Computed values

With r²SCAN+rVV10, we obtain for CsCl-type RbBr (space group Pm-3m) a number of electrons in occupied 4p states per Rb atom of 6.0, a barycentre of the filled part of the Rb 4p band referenced to the valence band edge Ev of -9.36 eV, a number of electrons in occupied 4p states per Br atom of 5.8 and a barycentre of the filled part of the Br 4p band referenced to the valence band edge Ev of -0.79 eV.
With r²SCAN+U, we obtain for Li2Fe2Si4O11 (space group P-1) a number of electrons in occupied 3d states per Fe atom of 6.2, a barycentre of the filled part of the Fe 3d band referenced to the valence band edge Ev of -3.31 eV, a number of electrons in occupied 3p states per Si atom of 0.9, a barycentre of the filled part of the Si 3p band referenced to the valence band edge Ev of -6.74 eV, a number of electrons in occupied 2p states per O atom of 5.2 and a barycentre of the filled part of the O 2p band referenced to the valence band edge Ev of -4.94 eV.
Calculations on ordered Rb0.5K0.5SnBr3 (space group R3) with r²SCAN+rVV10 yield a number of electrons in occupied 4p states per Rb atom of 6.0, a barycentre of the filled part of the Rb 4p band referenced to the valence band edge Ev of -10.56 eV, a number of electrons in occupied 3p states per K atom of 6.0, a barycentre of the filled part of the K 3p band referenced to the valence band edge Ev of -13.41 eV, a number of electrons in occupied 5s states per Sn atom of 1.9 and a barycentre of the filled part of the Sn 5s band referenced to the valence band edge Ev of -5.33 eV.
With DFT-r2SCAN, we obtain for Ti5Sn2Sb (space group Pbam) a number of electrons in occupied 3d states per Ti atom of 3.0, a DOS-weighted average of E − EF over occupied Ti 3d states of -1.44 eV, a number of electrons in occupied 5s states per Sn atom of 1.4, a DOS-weighted average of E − EF over occupied Sn 5s states of -8.05 eV, a number of electrons in occupied 5p states per Sn atom of 3.1 and a DOS-weighted average of E − EF over occupied Sn 5p states of -3.01 eV.
With r²SCAN+rVV10, we obtain for Fr2La6N2Te7 (space group C2/m) a number of electrons in occupied 5d states per La atom of 1.8, a barycentre of the filled part of the La 5d band referenced to the valence band edge Ev of -2.15 eV, a number of electrons in occupied 4f states per La atom of 0.2, a barycentre of the filled part of the La 4f band referenced to the valence band edge Ev of -0.96 eV, a number of electrons in occupied 2p states per N atom of 3.8 and a barycentre of the filled part of the N 2p band referenced to the valence band edge Ev of -1.40 eV.
With DFT-r2SCAN, we obtain for CaAu3Sb2 (space group Immm) a number of electrons in occupied 5d states per Au atom of 9.7, a DOS-weighted average of E − EF over occupied Au 5d states of -4.80 eV, a number of electrons in occupied 5s states per Sb atom of 1.8, a DOS-weighted average of E − EF over occupied Sb 5s states of -9.71 eV, a number of electrons in occupied 5p states per Sb atom of 3.8 and a DOS-weighted average of E − EF over occupied Sb 5p states of -3.67 eV.
With DFT-r2SCAN, we obtain for Ir3PdGe4 (space group Pm) a number of electrons in occupied 4p states per Ge atom of 2.7 and a DOS-weighted average of E − EF over occupied Ge 4p states of -4.09 eV.
Calculations on Cs3Ag2InF9 (space group P-3m1) with DFT-r2SCAN yield a number of electrons in occupied 5p states per Cs atom of 5.9, a DOS-weighted average of E − EF over occupied Cs 5p states of -6.90 eV, a number of electrons in occupied 4d states per Ag atom of 9.6, a DOS-weighted average of E − EF over occupied Ag 4d states of -2.21 eV, a number of electrons in occupied 5s states per In atom of 0.4 and a DOS-weighted average of E − EF over occupied In 5s states of -6.79 eV.
With r²SCAN+U, we obtain for La2NiGaO6 (space group P2_1/c) a number of electrons in occupied 5d states per La atom of 1.1, a barycentre of the filled part of the La 5d band referenced to the valence band edge Ev of -3.14 eV, a number of electrons in occupied 4f states per La atom of 0.2, a barycentre of the filled part of the La 4f band referenced to the valence band edge Ev of -2.29 eV, a number of electrons in occupied 3d states per Ni atom of 8.0 and a barycentre of the filled part of the Ni 3d band referenced to the valence band edge Ev of -3.73 eV.
Calculations on YZrPSe (space group R3m) with DFT-r2SCAN yield a number of electrons in occupied 4d states per Y atom of 2.2, a number of electrons in occupied 4d states per Zr atom of 3.0, a DOS-weighted average of E − EF over occupied Zr 4d states of -3.33 eV, a number of electrons in occupied 3p states per P atom of 3.8, a DOS-weighted average of E − EF over occupied P 3p states of -3.91 eV and a number of electrons in occupied 4p states per Se atom of 4.6.
Calculations on ScNi4B (space group P6/mmm) with DFT-r2SCAN yield a number of electrons in occupied 3d states per Sc atom of 1.8, a DOS-weighted average of E − EF over occupied Sc 3d states of -2.60 eV, a number of electrons in occupied 3d states per Ni atom of 8.8, a DOS-weighted average of E − EF over occupied Ni 3d states of -2.25 eV, a number of electrons in occupied 2p states per B atom of 2.7 and a DOS-weighted average of E − EF over occupied B 2p states of -4.77 eV.
Calculations on Er7C2NI12 (space group P-1) with r²SCAN+rVV10 yield a number of electrons in occupied 5d states per Er atom of 1.7, a barycentre of the filled part of the Er 5d band referenced to the valence band edge Ev of -2.63 eV, a number of electrons in occupied 2p states per C atom of 3.1, a barycentre of the filled part of the C 2p band referenced to the valence band edge Ev of -2.98 eV, a number of electrons in occupied 2p states per N atom of 4.0 and a barycentre of the filled part of the N 2p band referenced to the valence band edge Ev of -2.73 eV.